| crystal | system | method | remark | core-level C 1s binding-energy shift (relative to C bonded to 3 H and N in gaseous AlH3(NEtMe2)) [eV] |
|---|---|---|---|---|
| surface-hydroxylated (0001) α-Al2O3 (areal density of bridging OH = 15.3 nm⁻²) | C atom (in C4H13AlNO; bonded to 3 H and N; one of 2 alike) of the adsorbed product of the step O-AlH2(NEtMe2)* + H2O → O-AlH(OH)(NEtMe2)* + H2 (earlier: AlH3(NEtMe2) binds at O-H and loses H as H2), adsorbed at an areal density of 0.73/nm² | PBEsol ΔSCF on r2SCAN+rVV10 geometries | not checked against measurements; the product may have lower forms | -2.21 |